Simulation summary

crystal; case; functional; remark; result
SiO₂(101) (α-cristobalite, 4.9 single silanols/nm²); "band of the bend of CH bonded to two C and Hf (the 5th highest in wavenumber of 5 such; 3 modes per cell) at the reacting site before the step O-Hf(C5H5)(OH)2* + H2O → O-Hf(OH)3* + CpH (earlier: HfCp(NMe2)3 binds at O-H and loses NMe2 as HNMe2, then H2O replaces the grafted group's NMe2 with OH, releasing HNMe2 (twice)), 1.6 nm² cell"; r2SCAN+rVV10; not checked against measurements; infrared intensity (per cell, field normal to the surface) 68 km/mol
clean monoclinic HfO₂(1̄11) surface; "band of the antisymmetric C-H stretch of CH3 bonded to N (the highest in wavenumber of 3 such; 2 modes per cell) at the reacting site after the step SiMe2(NMe2)2 → SiMe2(NMe2)* + NMe2*, 1.3 nm² cell"; PBEsol; "not checked against measurements; the product may have lower forms; rough, from few k-points"; infrared intensity (per cell, summed over both in-plane directions) 21 km/mol
(0001) surface of β-Si₃N₄ bearing 6.0 NH₂ and 6.0 NH per square nanometer; band of the antisymmetric stretch of H bonded to two B (one mode per cell) at the reacting site after the step N-H* + B2H6 → N-B2H5* + H2, 1.5 nm² cell; r2SCAN+rVV10; "not checked against measurements; the product may have lower forms"; infrared intensity (per cell, field normal to the surface) 1.5 km/mol
Ru(0001) with no preadsorbed species; band of the symmetric C-H stretch of CH3 bonded to three Ru (one mode per cell) at the reacting site after the step AlMe2(OiPr) → AlMe(OiPr)* + Me*, 1.0 nm² cell; rev-vdW-DF2; "not checked against measurements; the product may have lower forms"; infrared intensity (per cell, field normal to the surface) 0.0 km/mol
otherwise hydrogen-terminated Si(110) surface; "band of the rock of CH3 bonded to Ga (mixed with the rock of CH3 bonded to Si; the highest in wavenumber of 3 such; one mode per cell) at the reacting site after the step Ga(CH3)3(g) → Ga(CH3)2* + CH3* (at two bonded surface atoms (bare Si and bare Si)), 1.3 nm² cell"; r2SCAN+rVV10; "not checked against measurements; the product may have lower forms"; infrared intensity (per cell, field normal to the surface) 25 km/mol
a-InGaZnO₄ (6.9 OH/nm²); band of the O-H stretch of hydrogen-bonded OH bonded to two Zn (one mode per cell) at the reacting site before the step O-SiH2(NEt2)* + H2O → O-SiH2(OH)* + HNEt2 (earlier: SiH2(NEt2)2 binds at O-H and loses NEt2 as HNEt2), 1.2 nm² cell; PBEsol; "not checked against measurements; one small patch, and a learned potential made the glass"; infrared intensity (per cell, field normal to the surface) 17 km/mol
Al₂O₃(0001) (α phase, bare surface); "band of the antisymmetric deformation of CH3 bonded to Si (the higher in wavenumber of 2 such; one mode per cell) at the reacting site after the step SiMe3Cl → SiMe3* + Cl*, 1.4 nm² cell"; r2SCAN+rVV10; "not checked against measurements; other bonds also changed, which the equation doesn't show; the product may have lower forms"; infrared intensity (per cell, field normal to the surface) 1.5 km/mol